Computed values

tetragonal Ti2MnIn (P4/mmm) / MACE-MPA-0 (machine-learned potential) (remark: doubtful: it relaxed to a cell whose proportions differ from the given one's by over 8%) / C44: 28.63 GPa / Poisson's ratio νH in the Hill approximation: 0.356 / polycrystalline longitudinal sound velocity: 4.602 km/s / transverse acoustic velocity vT in polycrystalline form: 2.174 km/s / elastic Debye temperature θD: 288.1 K
tetragonal VRh (P4/mmm), Ni at the Rh position, on 1 of 16 sublattice sites / r2SCAN meta-GGA / lattice parameter a: 2.703 angstrom / c-axis length: 3.639 angstrom / mean distance between the dopant and its 12 nearest neighbours: 2.620 angstrom / change in average atomic volume: -0.776 %
(001) monoclinic RbBS3 surface (P2_1/c), 8.4 Å slab / r2SCAN meta-GGA / surface energy γ: 0.3 J/m²
hexagonal Mn2Ge (P-62m) / r2SCAN meta-GGA / compression modulus: 121 GPa
hexagonal In3Ga4Ge2 (P-62m) / optB88-vdW / calculated band gap: 0.0 eV
tetragonal Pt2AuCuPd4 (I4/mmm) / r2SCAN meta-GGA (remark: doubtful) / Pt2AuCu5–Pt2AuPd5 mixing energy (I4/mmm endmembers as reference): -8.854 meV/atom
(100) tetragonal double perovskite strontium zinc tungstate surface, 11.1 Å slab / r2SCAN meta-GGA / surface energy γ: 1.2 J/m²
(010) monoclinic AgCu3Au4Sn4 surface (C2/m), 13.1 Å slab / r2SCAN+D3(BJ)-ATM (remark: doubtful: the k-mesh, or the interpolation on it, may be too coarse) / density of states within about 0.2 eV of the Fermi energy: 0.415 states/eV per atom